At the DFT (r2SCAN) level, La₂Ni₉Sb (Cmmm, No. 65) shows a Sb 5s orbital occupancy per atom of 1.5, an occupied Sb 5s band center relative to the Fermi level of -10.84 eV, a Sb 5p orbital occupancy per atom of 3.6 and an occupied Sb 5p band center relative to the Fermi level of -4.56 eV.

At the r2SCAN+rVV10 level, Na₃Pb₂PaSe₆ (C2/m, No. 12) shows a Pb 6s orbital occupancy per atom of 1.9, a centroid of the occupied Pb 6s PDOS (E_VBM = 0) of -6.67 eV, a Pb 6p orbital occupancy per atom of 1.6, a Pa 6d orbital occupancy per atom of 2.8, a Pa 5f orbital occupancy per atom of 1.7 and a centroid of the occupied Pa 5f PDOS (E_VBM = 0) of -1.17 eV.

According to DFT (r2SCAN), AgZn₂Ga₄ (P1, No. 1) has a Ga 4p orbital occupancy per atom of 2.3 and an occupied Ga 4p band center relative to the Fermi level of -3.84 eV.

At the r2SCAN+rVV10 level, C₂H₈CdN₄O₈Re₂S₂ (P1̄, No. 2) shows an O 2p orbital occupancy per atom of 4.7, a centroid of the occupied O 2p PDOS (E_VBM = 0) of -3.19 eV, a N 2p orbital occupancy per atom of 4.0, a centroid of the occupied N 2p PDOS (E_VBM = 0) of -5.59 eV, a H 1s orbital occupancy per atom of 0.5 and a centroid of the occupied H 1s PDOS (E_VBM = 0) of -7.84 eV.

At the r2SCAN+rVV10 level, Cs₂CuAs (Cmcm, No. 63) shows an As 4p orbital occupancy per atom of 4.6 and a centroid of the occupied As 4p PDOS (E_VBM = 0) of -1.62 eV.

According to DFT (r2SCAN), In8Se (I4/mmm) has an In 5s orbital occupancy per atom of 1.4, an occupied In 5s band center relative to the Fermi level of -4.40 eV, an In 5p orbital occupancy per atom of 1.6, an occupied In 5p band center relative to the Fermi level of -3.59 eV, a Se 4p orbital occupancy per atom of 4.4 and an occupied Se 4p band center relative to the Fermi level of -3.07 eV.

According to r2SCAN+rVV10, NbPd₂Se₃ (P2₁/m, No. 11) has a Pd 4d orbital occupancy per atom of 9.1, an occupied Pd 4d band center relative to the Fermi level of -3.04 eV, a Nb 4d orbital occupancy per atom of 4.1, an occupied Nb 4d band center relative to the Fermi level of -3.10 eV, a Se 4p orbital occupancy per atom of 4.3 and an occupied Se 4p band center relative to the Fermi level of -3.50 eV.

According to DFT (r2SCAN), Hf2GaN (R-3m) has a N 2p orbital occupancy per atom of 4.0 and an occupied N 2p band center relative to the Fermi level of -6.07 eV.

At the DFT (r2SCAN) level, MnRh5Zn4 (P4/mmm) shows a Mn 3d orbital occupancy per atom of 5.5, an occupied Mn 3d band center relative to the Fermi level of -2.73 eV, a Rh 4d orbital occupancy per atom of 8.7, an occupied Rh 4d band center relative to the Fermi level of -2.10 eV, a Zn 3d orbital occupancy per atom of 10 and an occupied Zn 3d band center relative to the Fermi level of -6.74 eV.

According to r2SCAN+U+rVV10, Cs₃Cr₂SnCl₉ (C2, No. 5) has a Cs 5p orbital occupancy per atom of 6.0, a centroid of the occupied Cs 5p PDOS (E_VBM = 0) of -8.25 eV, a Cr 3d orbital occupancy per atom of 4.6, a centroid of the occupied Cr 3d PDOS (E_VBM = 0) of -2.15 eV, a Sn 5s orbital occupancy per atom of 1.9 and a centroid of the occupied Sn 5s PDOS (E_VBM = 0) of -5.57 eV.

At the r2SCAN+U level, Ba₃V(BO₃)₃ (R3̄, No. 148) shows a Ba 5p orbital occupancy per atom of 5.9, a centroid of the occupied Ba 5p PDOS (E_VBM = 0) of -11.91 eV, a V 3d orbital occupancy per atom of 3.1, a centroid of the occupied V 3d PDOS (E_VBM = 0) of -2.10 eV, a B 2p orbital occupancy per atom of 1.0 and a centroid of the occupied B 2p PDOS (E_VBM = 0) of -5.49 eV.

According to r2SCAN+rVV10, CsSnSe₃ (P1̄, No. 2) has a Cs 5p orbital occupancy per atom of 6.0, a centroid of the occupied Cs 5p PDOS (E_VBM = 0) of -7.88 eV, a Sn 5s orbital occupancy per atom of 1.2, a centroid of the occupied Sn 5s PDOS (E_VBM = 0) of -7.57 eV, a Sn 5p orbital occupancy per atom of 2.1 and a Se 4p orbital occupancy per atom of 4.6.

According to DFT (r2SCAN), La3PdAl3Ge2 (P-62m) has a La 5d orbital occupancy per atom of 2.2, an occupied La 5d band center relative to the Fermi level of -2.37 eV, a La 4f orbital occupancy per atom of 0.2, an occupied La 4f band center relative to the Fermi level of -1.82 eV, a Pd 4d orbital occupancy per atom of 9.2 and an occupied Pd 4d band center relative to the Fermi level of -3.74 eV.

At the DFT (r2SCAN) level, La₄FeGe (P1̄, No. 2) shows a La 5d orbital occupancy per atom of 2.3, an occupied La 5d band center relative to the Fermi level of -1.38 eV, a La 4f orbital occupancy per atom of 0.1, an occupied La 4f band center relative to the Fermi level of -1.06 eV, a Fe 3d orbital occupancy per atom of 6.7 and an occupied Fe 3d band center relative to the Fermi level of -2.21 eV.

At the r2SCAN+rVV10 level, Ca(SCN)₂·2H₂O (Pnma, No. 62) shows a C 2p orbital occupancy per atom of 2.1, a centroid of the occupied C 2p PDOS (E_VBM = 0) of -3.96 eV, an O 2p orbital occupancy per atom of 5.0, a centroid of the occupied O 2p PDOS (E_VBM = 0) of -5.65 eV, a N 2p orbital occupancy per atom of 3.7 and a centroid of the occupied N 2p PDOS (E_VBM = 0) of -3.35 eV.

According to DFT (r2SCAN), LaAgBiO (P4/nmm, No. 129) has a La 5d orbital occupancy per atom of 1.3, an occupied La 5d band center relative to the Fermi level of -4.22 eV, a La 4f orbital occupancy per atom of 0.2, an occupied La 4f band center relative to the Fermi level of -3.46 eV, an Ag 4d orbital occupancy per atom of 9.9 and an occupied Ag 4d band center relative to the Fermi level of -4.55 eV.

At the DFT (r2SCAN) level, Ba3Sc2HfO9 (P-3m1) shows a Ba 5p orbital occupancy per atom of 5.9, an occupied Ba 5p band center relative to the Fermi level of -10.42 eV, a Sc 3d orbital occupancy per atom of 1.2, an occupied Sc 3d band center relative to the Fermi level of -2.13 eV, a Hf 5d orbital occupancy per atom of 1.8 and an occupied Hf 5d band center relative to the Fermi level of -2.57 eV.

At the DFT (r2SCAN) level, SrMg₃₀ZnO₃₂ (P4/mmm, No. 123) shows a Zn 3d orbital occupancy per atom of 9.9, a centroid of the occupied Zn 3d PDOS (E_VBM = 0) of -4.44 eV, an O 2p orbital occupancy per atom of 5.5 and a centroid of the occupied O 2p PDOS (E_VBM = 0) of -2.50 eV.

At the DFT (r2SCAN) level, Sr₅Pt₄ (Pnma, No. 62) shows a Pt 5d orbital occupancy per atom of 9.5 and an occupied Pt 5d band center relative to the Fermi level of -2.57 eV.

At the DFT (r2SCAN) level, Y₂NiSb (Pnma, No. 62) shows a Sb 5p orbital occupancy per atom of 3.9 and an occupied Sb 5p band center relative to the Fermi level of -3.19 eV.

At the DFT (r2SCAN) level, LaPtAgSn₂ (P4/nmm, No. 129) shows a La 5d orbital occupancy per atom of 2.1, an occupied La 5d band center relative to the Fermi level of -2.26 eV, a La 4f orbital occupancy per atom of 0.2, an occupied La 4f band center relative to the Fermi level of -1.56 eV, a Pt 5d orbital occupancy per atom of 9.0 and an occupied Pt 5d band center relative to the Fermi level of -3.82 eV.

At the DFT (r2SCAN) level, Ho4Si2O7S3 (I41/amd) shows a Ho 5d orbital occupancy per atom of 1.4, a centroid of the occupied Ho 5d PDOS (E_VBM = 0) of -4.07 eV, a Si 3p orbital occupancy per atom of 0.9, a centroid of the occupied Si 3p PDOS (E_VBM = 0) of -6.43 eV, an O 2p orbital occupancy per atom of 5.0 and a centroid of the occupied O 2p PDOS (E_VBM = 0) of -4.80 eV.

At the DFT (r2SCAN) level, La₈CoAg₂ (C2/m, No. 12) shows a La 5d orbital occupancy per atom of 2.3, an occupied La 5d band center relative to the Fermi level of -1.13 eV, a La 4f orbital occupancy per atom of 0.1, an occupied La 4f band center relative to the Fermi level of -0.96 eV, a Co 3d orbital occupancy per atom of 7.9 and an occupied Co 3d band center relative to the Fermi level of -1.68 eV.

At the r2SCAN+U level, BaIn₂CrF₈ (P1̄, No. 2) shows a Cr 3d orbital occupancy per atom of 4.3, a centroid of the occupied Cr 3d PDOS (E_VBM = 0) of -0.96 eV, a F 2p orbital occupancy per atom of 5.6 and a centroid of the occupied F 2p PDOS (E_VBM = 0) of -4.51 eV.